Computed values

| Formula | Symmetry | Theory | Result |
|---|---|---|---|
| CoPd$_5$ | P$\bar{6}$m2 | vdW-DF | density of states within about 0.2 eV of the Fermi level 1.431 states/eV per atom; spin polarisation near the Fermi level -34.20 %; largest spin moment on one atom 1.984 μB |
| Zr$_6$PdGa | Pm$\bar{3}$ | TM | density of states within about 0.2 eV of the Fermi level 1.139 states/eV per atom |